Task: estimate the RPBE on r2SCAN+rVV10 geometries result for Cu adatom on free-standing 1L 1H-MoSe2 with a V_Mo + 3V_Se defect complex of adjacent sites, cut from the upper face (remark: the same calculation in r2SCAN+rVV10 missed its lab check).
Answer: binding energy at the most stable site, relative to the free atom (positive = bound) 3.01 eV, ΔE_TS for atom permeation, referenced to the gas-phase atom -2.96 eV, most favorable site energy, adatom on the perfect sheet as reference -2.34 eV and saddle-point energy for permeation through the sheet, relative to an adatom on the pristine sheet -2.29 eV

Q: What does TASK on r2SCAN geometries give for InAs (space group F-43m) doped with 5.6×10²⁰ cm⁻³ Sn occupying 3.12% of the In sublattice (periodic array of neutral dopants, at the undoped r2SCAN+rVV10 lattice, no spin-orbit coupling) (remark: not checked against measurements)?
A: The carrier group velocity at the Fermi surface divided by that of the pristine host band, corrected for the array's zone folding is 0.94, the band-unfolding weight on the Fermi surface is 72 %, the Sn character of the band at the Fermi surface is 7.0 % and the band weight on replaced host atom (undoped, at FS) is 1.8 %.

Task: estimate the HSE06 result for the O-site N dopant in a-InGaZnO4 (mean over 6 sites with 1 In + 1 Ga + 1 Zn around the replaced O) (remark: a learned potential made the glass; not checked against measurements, and a related check on crystals missed; a single hole may be bound too weakly).
Answer: (+1/0) donor level below the conduction band 0.88 eV, (0/-1) acceptor level below the conduction band 0.87 eV, (+1/0) donor level above the valence band 1.59 eV and (0/-1) acceptor level above the valence band 1.61 eV

Q: What does PBE0-D3(BJ) give for the gas-phase reaction Ti(iBu)Cl3 → TiCl3 + iBu?
A: The Ti-C bond length to the leaving ligand in the reactant is 2.009 angstrom, the summed Wiberg-Mayer bond order to the departing ligand is 0.93, the k_rel (relaxed force constant) of the bond undergoing dissociation is 222 N/m, the Bader charge of the leaving ligand in the reactant is -0.27 e and the electronic bond dissociation energy without fragment relaxation is 257 kJ/mol.

Task: estimate the RPBE//r2SCAN+rVV10 result for the reaction SiH4(g) + Cl* → SiH3* + HCl(g) (exchange with a surface group; the two bonds swap partners) at a surface Ge atom next to Si on Cl-covered Si(001)-2×1 (2.36 nm² cell) (remark: not checked against measurements; a higher saddle may lie on the way; other bonds change too; the saddle covers only a later part of the step).
Answer: E_a (relative to the adsorbed state) 2.25 eV, relative energy of the transition state (zero = separated reactants) 2.33 eV and reverse activation energy from the adsorbed products 1.10 eV

Task: estimate the RPBE on r2SCAN geometries result for substitutional silicon on an titanium site in a-Ti42Si8N50 (mean over sites) (remark: not checked against measurements; a learned potential made the glass; some hops differ from the host atom's; other atoms move most in some hops; sites were chosen for an easy hop of the host's atom).
Answer: excess activation energy of vacancy-mediated hopping over Ti's own (hop barrier difference less vacancy binding) -0.12 eV

Task: estimate the rev-vdW-DF2 result for SiCl on the Mo/Si-terminated (110) surface of tetragonal MoSi2.
Answer: Bader net charge Q_ads -0.37 e, ΔΦ upon adsorption (1 adsorbate per 1.25 nm²) 0.31 eV and largest harmonic frequency of the adsorbed species 573 cm^-1

Task: estimate the PBEsol result for CaZrO3 perovskite ((110) film at +2% biaxial strain, space group Pnma, pseudocubic axes a ≤ b) (remark: the same calculation in r2SCAN+rVV10 missed its lab check; r2SCAN+rVV10 missed a lab check of how strain shifts anatase's soft mode).
Answer: soft-mode frequency (E ∥ a) 166 cm^-1, soft phonon frequency for polarization along b 166 cm^-1, soft phonon frequency for polarization along c 75 cm^-1, ratio of the soft-mode dielectric strength to the ionic permittivity along a 0.15, soft-mode fraction of the ionic dielectric constant along b 0.15 and c-axis soft-mode contribution normalized to the c-axis ionic dielectric constant 0.75

Task: estimate the PBEsol on r2SCAN geometries result for cobalt diffusing by the vacancy mechanism in orthorhombic NiSi (space group Pnma) (on Si's site, paired with a vacancy of Si, axes b < a < c) (remark: not checked against measurements; an upper bound; activation energies built on it missed their lab check).
Answer: activation energy for migration in the [010] direction 0.61 eV, upper bound on the migration barrier for three-dimensional diffusion 1.58 eV and E_saddle,max (solute hops) − E_min (solute–vacancy pair) 0.46 eV

Q: What does HSE06 ΔSCF on r2SCAN+rVV10 geometries give for a surface Al atom (bonded to F and 3 O, and to O of the adsorbate; 1.5 Å below the adsorbate-free surface's top heavy atom) beside intact adsorbed acetylacetone (enol) on amorphous Al2O3 with 7.2 F per nm² (coverage 0.90 per nm²) (remark: its lab check passed, but had no case like this; one small patch, and a learned potential made the glass; the surface is metastable, as it has a lower form; its calibration, in a metal, may not carry over)?
A: The Al 2p3/2 core ionization energy (relative to the vacuum level of the surface with no adsorbate, calibrated using one experimental peak) is 81.71 eV.

Q: What does ωB97M-V//ωB97X-D3(BJ) give for the gas-phase dissociation Ca(allyl)⁺ → Ca⁺ + allyl (remark: not checked against measurements)?
A: The D(0 K) is 2.41 eV.

Task: estimate the PBE0-D3(BJ)//ωB97X-D3(BJ) result for the gas-phase dissociation GaMe2(nBu) → GaMe(nBu) + CH3 (remark: not checked against measurements).
Answer: bond dissociation energy (BDE) at 0 K 3.12 eV